DFT results

Task: estimate the DFT (r2SCAN) result for a neutral ruthenium-site vacancy in VRuCoGa (space group P4mm) (periodic cell with 32 atoms) (remark: doubtful: the result may have an error that comes from the set-up or the analysis).
Answer: mean outward NN displacement Δr around the defect -0.045 Å

Task: estimate the DFT (r2SCAN) result for a neutral aluminum-site vacancy (site 1 of 2) in ordered In0.375Ga0.375Al0.25P (space group Pmm2) (periodic cell with 64 atoms).
Answer: mean outward NN displacement Δr around the defect -0.121 Å and maximum host-atom displacement Δr_max 0.181 Å

Task: estimate the DFT (r2SCAN) result for a neutral aluminum-site vacancy (site 4 of 5) in InAl5N5As (space group P3m1) (periodic cell with 36 atoms).
Answer: mean outward NN displacement Δr around the defect 0.191 Å and maximum host-atom displacement Δr_max 0.969 Å

Q: What does DFT (r2SCAN) give for a neutral niobium-site vacancy in Nb3N2 (space group R-3c) (periodic cell with 40 atoms)?
A: The mean outward NN displacement Δr around the defect is 0.027 Å and the maximum host-atom displacement Δr_max is 0.079 Å.

Q: What does DFT (r2SCAN) give for neutral platinum on the rhodium site in Rh2PtIn (space group P4/mmm) (periodic cell with 32 atoms)?
A: The mean outward NN displacement Δr around the defect is 0.013 Å and the maximum host-atom displacement Δr_max is 0.018 Å.

Q: What does DFT (r2SCAN) give for neutral palladium on the indium site (4-fold site) in Ba2Pd4ZnIn3 (space group C222) (periodic cell with 30 atoms)?
A: The mean outward NN displacement Δr around the defect is 0.006 Å and the maximum host-atom displacement Δr_max is 0.163 Å.

Q: What does DFT (r2SCAN) give for a neutral zinc-site vacancy in La5ZnPb3 (space group P63/mcm) (periodic cell with 36 atoms)?
A: The mean outward NN displacement Δr around the defect is -0.007 Å and the maximum host-atom displacement Δr_max is 0.363 Å.

Q: What does DFT (r2SCAN) give for a neutral phosphorus-site vacancy in B1 ScP (periodic cell with 32 atoms)?
A: The mean outward NN displacement Δr around the defect is 0.066 Å and the maximum host-atom displacement Δr_max is 0.066 Å.

Task: estimate the DFT (r2SCAN) result for a neutral nitrogen-site vacancy (site 1 of 2) in Ga5N2PAs2 (space group Cm) (periodic cell with 30 atoms).
Answer: mean outward NN displacement Δr around the defect -0.087 Å and maximum host-atom displacement Δr_max 0.885 Å

Q: What does DFT (r2SCAN) give for a neutral Pd vacancy in BaPdP (space group P-6m2) (24-atom cell)?
A: The mean outward NN displacement Δr around the defect is 0.201 Å and the maximum host-atom displacement Δr_max is 0.201 Å.

Task: estimate the DFT (r2SCAN) result for neutral cadmium on the tellurium site (next to 4 Cd) in BeCd2SeTe2 (space group Imm2) (periodic cell with 30 atoms).
Answer: mean outward NN displacement Δr around the defect -0.151 Å and maximum host-atom displacement Δr_max 0.646 Å

Q: What does DFT (r2SCAN) give for a neutral gallium-site vacancy (site 1 of 5) in Ga5AlAs2Sb4 (space group Pm) (periodic cell with 24 atoms)?
A: The mean outward NN displacement Δr around the defect is -0.197 Å and the maximum host-atom displacement Δr_max is 0.285 Å.